Computed values

YZr$_{2}$Ni$_{9}$ [P4/mmm] / r²SCAN / reflectance at a wavelength of 450 nm 60 % / reflectance at a wavelength of 550 nm 63 % / reflectance at a wavelength of 633 nm 64 % / reflectance at a wavelength of 650 nm 63 %
Ti$_{4}$V [P-1] / r²SCAN / elastic constant C$_{45}$ 4.1 GPa / elastic constant C$_{46}$ 1.0 GPa / elastic constant C$_{56}$ 5.0 GPa